r²SCAN ΔSCF on HSE06 geometries run on orthorhombic Hf₀.₅Zr₀.₅O₂(100)/amorphous SiO₂ stack, Zr atom (bonded to 1 H at 2.00 Å and 6 O at 2.06 to 2.20 Å; bonded to the added H; 1.6 Å into the orthorhombic Hf0.5Zr0.5O2 from the interface) at an O vacancy with added 2 H (charge +2; at the interface) in a stack (remark: atoms' shifts narrowly missed their lab check; one small model of the interface; the alloy is an ordered stand-in) finished: core-level Zr 3d binding-energy shift (relative to the mean line inside the orthorhombic Hf0.5Zr0.5O2 without the defect) = 0.43 eV
HSE06 on r²SCAN geometries run on amorphous In-Ga-Zn-O (In:Ga:Zn = 1:4:1), O atom (bonded to 1 In, 1 Ga and 1 Zn; 3.35 Å from the defect) at an O vacancy holding two H (charge 0; as two H on metals; the missing O was bonded to 1 In, 1 Ga and 2 Zn; nearest metals Zn at 1.9 Å, Zn at 2.0 Å, In at 2.2 Å, Ga at 2.3 Å and Ga at 3.6 Å) (remark: such values missed their lab check; a learned potential made the glass; includes a lasting rearrangement of the glass) finished: quadrupole coupling C_Q of ¹⁷O = 6.00 MHz
r²SCAN run on amorphous In-Ga-Zn-O (In:Ga:Zn = 2:1:3), Zn atom (bonded to 5 O; to 4 O without the defect; 2.61 Å from the defect) at interstitial H (charge +1; as a hydroxyl; nearest metals Ga at 2.2 Å, Zn at 2.4 Å, Zn at 2.6 Å, Ga at 2.9 Å and In at 2.9 Å) (remark: such values missed their lab check; a learned potential made the glass) finished: quadrupole coupling C_Q of ⁶⁷Zn = -18.4 MHz, field-gradient asymmetry η = 0.34
B3LYP-D4/C-PCM run on OH⁻ attack on a Sn(OH)-OSnOH cluster representing SnO with Sn–O bond rupture in aqueous medium, 3 further explicit waters, etchant at 1 mol/L, hydrolysis (remark: this method missed its lab check; rough, as its top isn't a saddle; the metal has fewer neighbors than in many solids, so may react far more easily than its film; the metal may hold too few waters; ωB97M-V's barriers on metals are below measured ones; forms with a further bridge, which can be much lower, were left out) finished: Gibbs energy rise at 25 °C (between the two points that set ωB97M-V's barrier) = 31.8 kJ/mol
r²SCAN run on zircon (ZrSiO₄), fluorine substitutional on oxygen (FO), net spin 1 μB at charge 0 and 0 μB at charge -1, in a metastable form at charge 0 (remark: one charge is never the lowest (negative U); this method missed its lab check) finished: transition level above valence band (0/-1) = 3.90 eV, transition level below conduction band (0/-1) = 1.33 eV
HSE06 run on InGaZnO4 (space group P2/m), Re on Ga's site, Ga and Zn ordered in rows, charge +2, spin 1, about Cs symmetry, nucleus: O with 1 Re at 1.81 Å and 2 Zn at 2.08 Å, 1.81 Å from the atom with the most spin finished: principal ¹⁷O hyperfine value (smallest in size) = 6.63 MHz, principal ¹⁷O hyperfine value (middle in size) = 7.06 MHz, principal ¹⁷O hyperfine value (largest in size) = -25.0 MHz, core-polarization part of the isotropic ¹⁷O hyperfine coupling = 5.82 MHz
rev-vdW-DF2 run on solid Mo(C9H14N2)(CO)5 (C9H14N2 has SMILES C=CCN1[C-]=[N+](CC=C)CC1), molecular crystal, space group P21/c, 4 formula units per primitive cell, hypothetical packing copied from the W analogue (remark: this method missed its lab check on differences between like compounds; melting and decomposition are ignored; this method overstates metal-organics' vapor pressures, on average over tenfold; this functional's sublimation energies depend on the pseudopotentials) finished: log10 of the vapor pressure in Pa (25 °C) = -2.7, log10 of the vapor pressure in Pa (50 °C) = -1.0, log10 of the vapor pressure in Pa (100 °C) = 1.6, log10 of the vapor pressure in Pa (150 °C) = 3.7, sublimation temperature at a vapor pressure of 1 Torr = 384 K
HSE06 run on an O vacancy with added F near the interface of amorphous ZrO2 on amorphous Al2O3, 5.2 Å into the amorphous Al2O3 from interface 1 (remark: one site in one model) finished: net spin moment (charge state +1) = 0.00 μB, length of the F atom's shortest bond, to Al (charge state +1) = 1.822 Å, intrinsic atomic orbital (IAO) charge of the F atom (charge state +1) = -0.44 e
RPBE-D3//r²SCAN+rVV10 run on MeOH adsorbed on fluorinated anatase TiO2(001), with 4.7 terminal F per nm², coverage 0.78 per nm², intact (remark: not checked against measurements; the real surface's reconstruction is left out) finished: adsorption energy (negative if bound) = -0.85 eV
r²SCAN+rVV10//rev-vdW-DF2 run on Al(CH3CH(CH2)CH3)3 adsorbed on Al/Ni-terminated NiAl(110) precovered with 1.2 iPr-amd per nm², 1.64 nm² cell, iPr-amd: N,N'-diisopropylacetamidinate (remark: a rough estimate, and no saddle; the path's top lies elsewhere) finished: energy to press the molecule through the layer, relative to the gas = 0.81 eV
PBEsol run on orthorhombic TiSi₂ (titanium disilicide) (space group Fddd, no. 70), random substitution of silicon by argon, 6.2 per 100 lattice sites, or 9% of the Si sites (remark: many defects may have changed form on relaxing) finished: root-mean-square displacement of the atoms from their lattice sites = 0.21 Å, largest principal strain against the perfect crystal at equal volume (in any cell, uncertain by up to 2 points) = 0.5 %
LAK on r²SCAN geometries run on amorphous In-Ga-Zn-O (In:Ga:Zn = 5:1:6), Zn atom (bonded to 4 O; 3.85 Å from the defect) at interstitial H (charge -1; as a hydroxyl; nearest metals Zn at 2.3 Å, Zn at 2.4 Å, Zn at 2.5 Å, In at 2.9 Å and Zn at 2.9 Å) (remark: such values missed their lab check; a learned potential made the glass; it may ionize in a larger cell; metals trap two of the electrons, and in HSE06 such forms are almost never as stable as charge +1; includes a lasting rearrangement of the glass) finished: quadrupole coupling C_Q of ⁶⁷Zn = 20.8 MHz